Computed values

When In3Gd2Yb in P-3m1 is calculated with DFT (PBEsol), the V/N is 26.1 A^3/atom.

We ran DFT (PBEsol) on Au2ScLuBa2Te6 in C2/m and found that its V/N is 29.5 A^3/atom.

When RhIrLaAs2 (100) in P4/nmm (thickness t = 8.6 Å) is calculated with hybrid DFT (HSE06), the work function φ is 4.04 eV.

We ran DFT (LDA) on the (11-20) surface of MgYAu2Zn2 in P-3m1 (8.9 Å film) and found that its near-Fermi-level density of states (DOS, window half-width ≈ 0.2 eV) is 0.511 states/eV per atom.

We ran DFT (PBEsol) on NbTa2 in I4/mmm and found that its elastic stiffness coefficient c13 is 158.1 GPa, its elastic stiffness coefficient c33 is 287.7 GPa, its elastic stiffness coefficient c44 is 59.39 GPa, its polycrystalline Poisson's ratio ν (Hill average) is 0.359, its isotropic aggregate VP is 4.444 km s⁻¹ and its aggregate shear-wave velocity VS is 2.084 km s⁻¹.

We ran DFT (r2SCAN) on the point defect O_i^0 in ordered W0.75Mo0.25Si2 in Cmmm (vs. pure elements, 24 atoms/cell) and found that its defect formation energy is 1.59 eV.

We ran MS-B86bl on NbZrHf2N4 in R-3m and found that its near-Fermi-level density of states (DOS, window half-width ≈ 0.2 eV) is 0.337 states/eV per atom.

We ran DFT (r2SCAN) on Hf substituting for Y (site 2 of 2) in Y3GeTe2 in C2/m (1 in 18) and found that its near-Fermi-level density of states (DOS, window half-width ≈ 0.4 eV) is 0.341 states/eV per atom.

When a (100) thin film of Ni2Zr2Sb (thickness ≈ 10 Å, indices referred to the ordered cell, Au substituted for the outermost Ni) is calculated with rMS-RPBEl, the near-Fermi-level density of states (DOS, window half-width ≈ 0.2 eV) is 0.600 states/eV per atom.

When the (100) surface of Pb4CdS3Se2 in I4mm (6.3 Å film) is calculated with DFT (PBEsol), the surface energy σ is 0.55 J m-2.

When the (0001) surface of MgCoO3 in R-3 (18.0 Å film) is calculated with r2SCAN+rVV10, the maximum local spin moment is 0.745 μ_B.

We ran DFT (PBEsol) on a (001) film of Pb2RuBiO6 (about 8 Å thick (on the ordered crystal's own axes), with Sr for the outermost Pb) and found that its ionization potential (IP) is 2.95 eV.